Calculated properties

PBE0-D3(BJ)/SMD//B3LYP-D4 predicts that the aqueous cleavage of the Zn-O bond of Zn(OH)(H2O)2-OZn(OH)(H2O)2 (a cluster model of an oxide of In, Ga, Zn or Sn, such as IGZO or ITO) by F⁻ (3 further explicit waters, etchant at 1 mol/L, a path on which the metal first binds the new group) (remark: this method missed its lab check; the metal has fewer neighbors than in many solids, so may react far more easily than its film; the metal may hold too few waters; ωB97M-V's barriers on metals are below measured ones; forms with a further bridge, which can be much lower, were left out) has a Gibbs free energy barrier at 25 °C (largest rise from the reactants or any preceding minimum) of 32.6 kJ/mol and a log₁₀(k_TST/s⁻¹) per bond (25 °C, [etchant] = 1 M) of 7.1.
r2SCAN-D4/SMD//B3LYP-D4 gives the cleavage of the Ge-H bond in Ge(GeH₃)₃-H (Ge cluster model) by aqueous HF₂⁻ (3 extra explicit H2O, [etchant] = 1 M, direct route, no adduct) (remark: this method missed its lab check; ωB97M-V's barriers for Ge and SiGe are far above those from measured etch rates) a Gibbs free energy barrier at 25 °C (largest rise from the reactants or any preceding minimum) of 122.6 kJ/mol and a log₁₀(k_TST/s⁻¹) per bond (25 °C, [etchant] = 1 M) of -8.7.
PBE0-D3(BJ)/SMD//B3LYP-D4 predicts that the aqueous cleavage of the Si-O bond of Si(CH3)2-O in the ring Si(CH3)2O(SiH2O)2 (a cluster model of a low-k organosilicate) by water (associative mechanism in pure water, 3 extra explicit H2O, alternative to the lowest-energy path found) (remark: this method missed its lab check) has a Gibbs free energy barrier at 25 °C (largest rise from the reactants or any preceding minimum) of 130.7 kJ/mol.
ωB97M-V/SMD//B3LYP-D4 predicts that the aqueous cleavage of the Si-O bond of SiF3-OSO2OH (a cluster model of SiO2 in sulfuric acid) by H3PO4 (extra explicit waters: 3, etchant: 1 M, mechanism: associative, path: alternative to the lowest found) (remark: this method missed its lab check) has a Gibbs free energy barrier at 25 °C (largest rise from the reactants or any preceding minimum) of 40.7 kJ/mol.
r2SCAN-D4/SMD//B3LYP-D4 gives aqueous Si–Ge hydrolysis (cluster: Si(GeH₃)(OH)₂-GeH₃, model for: SiGe, reagent: H2O, assisting species: HF) (extra explicit waters: 3, etchant: 1 M, mechanism: associative, path: alternative to the lowest found) (remark: this method missed its lab check; ωB97M-V's barriers for Ge and SiGe are far above those from measured etch rates) a Gibbs free energy barrier at 25 °C (largest rise from the reactants or any preceding minimum) of 80.4 kJ/mol.
LC-ωPBE-D3(BJ)/SMD//B3LYP-D4 predicts that the aqueous reaction in which the HO₂⁻ anion oxidizes the germanium–silicon bond of the SiGe model cluster Ge(SiH₃)₂(OH)-SiH₃ (+3 explicit H₂O, c(etchant) = 1 mol/L, stepwise oxidation, alternative to the most favorable path found) (remark: this method missed its lab check; ωB97M-V's barriers for Ge and SiGe are far above those from measured etch rates) has a Gibbs free energy barrier at 25 °C (largest rise from the reactants or any preceding minimum) of 64.3 kJ/mol.
LC-ωPBE-D3(BJ)/SMD//B3LYP-D4 gives aqueous-phase silicon–oxygen bond scission by HF with H₃O⁺ participation in silicon oxynitride modeled as the Si(NHSiH₃)₂(OH)-OSiH₃ cluster (3 extra explicit H2O, [preassociated etchant] = 1 M, associative mechanism) (remark: this method missed its lab check) a Gibbs free energy barrier at 25 °C (largest rise from the reactants or any preceding minimum) of 47.6 kJ/mol and a decadic logarithm of the Eyring–Polanyi rate per bond in s⁻¹ at 25 °C with the pre-formed etchant complex at 1 mol dm⁻³ of 4.5.
ωB97M-V/SMD//B3LYP-D4 gives Ti-O bond breaking by NH₃(aq) in TiO₂ modeled as a Ti(OH)₃-OTi(OH)₃ cluster (with 3 extra explicit water molecules and 1 M etchant, route where the new group first attaches to the metal) (remark: this method missed its lab check; the metal has fewer neighbors than in many solids, so may react far more easily than its film; the metal may hold too few waters; ωB97M-V's barriers on metals are below measured ones; forms with a further bridge, which can be much lower, were left out) a Gibbs free energy barrier at 25 °C (largest rise from the reactants or any preceding minimum) of 53.8 kJ/mol and a log₁₀(k_TST/s⁻¹) per bond (25 °C, [etchant] = 1 M) of 3.4.
ωB97M-V/C-PCM//B3LYP-D4 predicts that the aqueous cleavage of the B-O bond of [B(OH)3-OH]⁻ by H2O2 (keeping its O-O bond) (3 further explicit waters, etchant at 1 mol/L, dissociative path) (remark: this method missed its lab check) has a Gibbs free energy barrier at 25 °C (largest rise from the reactants or any preceding minimum) of 45.2 kJ/mol and a log₁₀(k_TST/s⁻¹) per bond (25 °C, [etchant] = 1 M) of 4.9.
PBE0-D3(BJ)/SMD//B3LYP-D4 predicts that Si–Ge bond oxidation by peracetic acid in water (SiF₃–GeH₃ cluster model of SiGe) (+3 explicit H₂O, c(etchant) = 1 mol/L, stepwise oxidation, alternative to the most favorable path found) (remark: this method missed its lab check; ωB97M-V's barriers for Ge and SiGe are far above those from measured etch rates) has a Gibbs free energy barrier at 25 °C (largest rise from the reactants or any preceding minimum) of 56.1 kJ/mol.
PBE0-D3(BJ)/SMD//B3LYP-D4 gives the aqueous oxidation of the Si-Si bond of SiH3-SiH3 (a cluster model of silicon) by H2O2 (3 further explicit waters, etchant at 1 mol/L, an alternative to the lowest path found, multistep oxidation) (remark: this method missed its lab check) a Gibbs free energy barrier at 25 °C (largest rise from the reactants or any preceding minimum) of 123.3 kJ/mol.
PBE0-D3(BJ)/SMD//B3LYP-D4 predicts that the cleavage of the Si–F bond in Si(SiH₃)₃–F (a cluster model of halogen-etched silicon) by H₃PO₄ in aqueous solution (1 M etchant, 3 more waters treated explicitly, associative channel) (remark: this method missed its lab check) has a Gibbs free energy barrier at 25 °C (largest rise from the reactants or any preceding minimum) of 65.6 kJ/mol and a log₁₀(k_TST/s⁻¹) per bond (25 °C, [etchant] = 1 M) of 1.3.
ωB97M-V/SMD//B3LYP-D4 gives the Hf–N hydrolysis step in wet etching of surface-oxidized hafnium nitride by aqueous acid (H₃O⁺ on the Hf(OH)₃-NHHf(OH)₃ cluster) (3 additional explicit water molecules, 1 M etchant, hydrolysis) (remark: this method missed its lab check; rough, as its top isn't a saddle; the metal has fewer neighbors than in many solids, so may react far more easily than its film; the metal may hold too few waters; ωB97M-V's barriers on metals are below measured ones; forms with a further bridge, which can be much lower, were left out) a Gibbs free energy barrier at 25 °C (largest rise from the reactants or any preceding minimum) of 60.8 kJ/mol and a log₁₀(k_TST/s⁻¹) per bond (25 °C, [etchant] = 1 M) of 2.1.
DLPNO-CCSD(T)/CBS//B3LYP-D4 plus ωB97M-V/SMD solvation predicts that SiF₃–CH₃ + OH⁻(aq) (Si–C cleavage, low-k SiCOH cluster model) (no further explicit waters, etchant at 1 mol/L, associative path) (remark: this method missed its lab check; with so few waters the separated reactants lie too high, so the etchant seems too reactive) has a Gibbs free energy barrier at 25 °C (largest rise from the reactants or any preceding minimum) of 153.4 kJ/mol and a log₁₀(k_TST/s⁻¹) per bond (25 °C, [etchant] = 1 M) of -14.1.
ωB97M-V/SMD//B3LYP-D4 predicts that the aqueous cleavage of the Si-O bond of Si(C2H5)(OH)2-OSiH3 (a cluster model of a low-k film or a silane's monolayer) by H3PO4 (extra explicit waters: 3, etchant: 1 M, mechanism: associative, path: alternative to the lowest found) (remark: this method missed its lab check) has a Gibbs free energy barrier at 25 °C (largest rise from the reactants or any preceding minimum) of 90.7 kJ/mol.
ωB97M-V/C-PCM//B3LYP-D4 predicts that the aqueous cleavage of the Si-O bond of Si(OH)3-OH by F⁻ with NH4⁺ (3 further explicit waters, etchant at 1 mol/L, its parts already together, associative path) (remark: this method missed its lab check) has a Gibbs free energy barrier at 25 °C (largest rise from the reactants or any preceding minimum) of 45.7 kJ/mol and a decadic logarithm of the Eyring–Polanyi rate per bond in s⁻¹ at 25 °C with the pre-formed etchant complex at 1 mol dm⁻³ of 4.8.
LC-ωPBE-D3(BJ)/SMD//B3LYP-D4 gives the SiHF₂-H + H₂O₂ reaction (Si–H oxidation, aqueous) (stepwise oxidative pathway, 1 M etchant, 3 added explicit waters) (remark: this method missed its lab check) a Gibbs free energy barrier at 25 °C (largest rise from the reactants or any preceding minimum) of 99.2 kJ/mol and a log₁₀(k_TST/s⁻¹) per bond (25 °C, [etchant] = 1 M) of -4.6.
LC-ωPBE-D3(BJ)/SMD//B3LYP-D4 gives the aqueous cleavage of the Si-H bond of Si(OSiH3)3-H (a cluster model of silicon's native oxide) by water (helped by ethylenediamine) (1 M etchant, 3 more waters treated explicitly, associative channel) (remark: this method missed its lab check) a Gibbs free energy barrier at 25 °C (largest rise from the reactants or any preceding minimum) of 65.6 kJ/mol and a log₁₀(k_TST/s⁻¹) per bond (25 °C, [etchant] = 1 M) of 1.3.
LC-ωPBE-D3(BJ)/SMD//B3LYP-D4 gives the aqueous oxidation of the Ge-Si bond of GeH(SiH3)2-SiH3 (a cluster model of SiGe) by peracetic acid (3 further explicit waters, etchant at 1 mol/L, one-step oxidation) (remark: this method missed its lab check; ωB97M-V's barriers for Ge and SiGe are far above those from measured etch rates) a Gibbs free energy barrier at 25 °C (largest rise from the reactants or any preceding minimum) of 130.3 kJ/mol and a log₁₀(k_TST/s⁻¹) per bond (25 °C, [etchant] = 1 M) of -10.0.
ωB97M-V/C-PCM//B3LYP-D4 gives H₃O⁺-assisted hydrolysis of GaCl₂(H₂O)–SbH₂ (a cluster mimicking GaSb) at the Ga–Sb bond in water (3 additional explicit water molecules, 1 M etchant, hydrolysis) (remark: this method missed its lab check; the metal has fewer neighbors than in many solids, so may react far more easily than its film; the metal may hold too few waters; ωB97M-V's barriers on metals are below measured ones) a Gibbs free energy barrier at 25 °C (largest rise from the reactants or any preceding minimum) of 102.7 kJ/mol and a log₁₀(k_TST/s⁻¹) per bond (25 °C, [etchant] = 1 M) of -5.2.
LC-ωPBE-D3(BJ)/SMD//B3LYP-D4 predicts that the cleavage of the Si–Si bond in the Si cluster model Si(OH)₂F-SiH₃ by aqueous OH⁻ (1 M etchant, 3 more waters treated explicitly, associative channel) (remark: this method missed its lab check) has a Gibbs free energy barrier at 25 °C (largest rise from the reactants or any preceding minimum) of 49.2 kJ/mol and a log₁₀(k_TST/s⁻¹) per bond (25 °C, [etchant] = 1 M) of 4.2.
LC-ωPBE-D3(BJ)/SMD//B3LYP-D4 gives Si-N bond breaking by H₃PO₄(aq) in SiCN modeled as a Si(CH₃)(NH₂)₂-NHSiH₃ cluster (extra explicit waters: 3, etchant: 1 M, mechanism: associative, path: alternative to the lowest found) (remark: this method missed its lab check; ωB97M-V's Si-N barriers are far below those from measured etch rates) a Gibbs free energy barrier at 25 °C (largest rise from the reactants or any preceding minimum) of 66.0 kJ/mol.
LC-ωPBE-D3(BJ)/SMD//B3LYP-D4 predicts that HF attack on Si(OH)₃-OH in water with cleavage of the Si-O bond (1 further explicit water, etchant at 1 mol/L, associative path) (remark: this method missed its lab check) has a Gibbs free energy barrier at 25 °C (largest rise from the reactants or any preceding minimum) of 82.4 kJ/mol and a log₁₀(k_TST/s⁻¹) per bond (25 °C, [etchant] = 1 M) of -1.6.
ωB97M-V/SMD//B3LYP-D4 gives the aqueous cleavage of the Sn-O bond of Sn(CH3)(OH)2-OSn(OH)2CH3 (a cluster model of a tin-oxo resist) by two HF (with 3 extra waters treated explicitly, 1 mol L⁻¹ preassembled etchant, metal first coordinates the incoming group) (remark: this method missed its lab check; the metal has fewer neighbors than in many solids, so may react far more easily than its film; the metal may hold too few waters; ωB97M-V's barriers on metals are below measured ones; forms with a further bridge, which can be much lower, were left out) a Gibbs free energy barrier at 25 °C (largest rise from the reactants or any preceding minimum) of 35.3 kJ/mol and a decadic logarithm of the Eyring–Polanyi rate per bond in s⁻¹ at 25 °C with the pre-formed etchant complex at 1 mol dm⁻³ of 6.6.
ωB97M-V/C-PCM//B3LYP-D4 predicts that the aqueous cleavage of the B-N bond of B(NH2)(OH)-NHB(NH2)2 (a cluster model of boron nitride) by HF with H3O⁺ (3 further explicit waters, etchant at 1 mol/L, its parts already together, associative path) (remark: this method missed its lab check; probably overstates the barrier, as another protonated group would leave first; rough, as its top isn't a saddle) has a Gibbs free energy barrier at 25 °C (largest rise from the reactants or any preceding minimum) of 75.6 kJ/mol and a decadic logarithm of the Eyring–Polanyi rate per bond in s⁻¹ at 25 °C with the pre-formed etchant complex at 1 mol dm⁻³ of -0.5.
LC-ωPBE-D3(BJ)/SMD//B3LYP-D4 gives the aqueous cleavage of the Si-O bond of Si-OH at a corner of the cage Si4O6, whose other corners bear H (a cluster model of SiO2) by H3PO4 (extra explicit waters: 3, etchant: 1 M, mechanism: associative, path: alternative to the lowest found) (remark: this method missed its lab check) a Gibbs free energy barrier at 25 °C (largest rise from the reactants or any preceding minimum) of 48.3 kJ/mol.
ωB97M-V/SMD//B3LYP-D4 gives V-O bond breaking by HCl(aq) in V₂O₅ modeled as a VO(OH)₂-OVO(OH)₂ cluster (microsolvated by 3 additional waters, etchant at 1 mol L⁻¹ with its components already associated, alternative to the lowest-energy path found, new group first adds to the metal) (remark: this method missed its lab check; the metal has fewer neighbors than in many solids, so may react far more easily than its film; the metal may hold too few waters; ωB97M-V's barriers on metals are below measured ones; forms with a further bridge, which can be much lower, were left out) a Gibbs free energy barrier at 25 °C (largest rise from the reactants or any preceding minimum) of 62.6 kJ/mol.
ωB97M-V/SMD//B3LYP-D4 gives the aqueous cleavage of the Si-H bond of Si(SiH3)3-H (a cluster model of silicon) by water (helped by HF) (3 further explicit waters, etchant at 1 mol/L, an alternative to the lowest path found, direct path with no adduct) (remark: this method missed its lab check) a Gibbs free energy barrier at 25 °C (largest rise from the reactants or any preceding minimum) of 148.4 kJ/mol.
ωB97M-V/SMD//B3LYP-D4 predicts that OH⁻-induced rupture of the Si–F bond of Si(OH)₃-F in aqueous media (1 M etchant, 3 more waters treated explicitly, associative channel) (remark: this method missed its lab check) has a Gibbs free energy barrier at 25 °C (largest rise from the reactants or any preceding minimum) of 47.8 kJ/mol, a log₁₀(k_TST/s⁻¹) per bond (25 °C, [etchant] = 1 M) of 4.4 and a log10 of the bimolecular Eyring rate constant per bond (L mol⁻¹ s⁻¹, 25 °C, dilute limit) of 8.7.
PBE0-D3(BJ)/SMD//B3LYP-D4 gives the reaction in which aqueous peracetic acid oxidizes the silicon–hydrogen bond of the Si(GeH₃)₂(OH)-H cluster model for SiGe (stepwise oxidative pathway, 1 M etchant, 3 added explicit waters) (remark: this method missed its lab check) a Gibbs free energy barrier at 25 °C (largest rise from the reactants or any preceding minimum) of 84.4 kJ/mol and a log₁₀(k_TST/s⁻¹) per bond (25 °C, [etchant] = 1 M) of -2.0.
PBE0-D3(BJ)/SMD//B3LYP-D4 gives the aqueous reaction in which water splits the P-O bond of PO(OH)₂-OSi(OH)₃ (a molecular model of phosphosilicate glass) (3 further explicit waters, in pure water, a second alternative to the lowest path found, dissociative path) (remark: this method missed its lab check; rough, as a constrained structure stands in for a saddle) a Gibbs free energy barrier at 25 °C (largest rise from the reactants or any preceding minimum) of 158.0 kJ/mol.
LC-ωPBE-D3(BJ)/SMD//B3LYP-D4 gives the hydrolytic cleavage of the Si–F bond in Si(OH)₂F-F in liquid water (3 additional explicit water molecules, pure water, associative mechanism) (remark: this method missed its lab check) a Gibbs free energy barrier at 25 °C (largest rise from the reactants or any preceding minimum) of 43.9 kJ/mol and a log10(k_Eyring/s⁻¹) per bond at 25 °C in pure water of 5.1.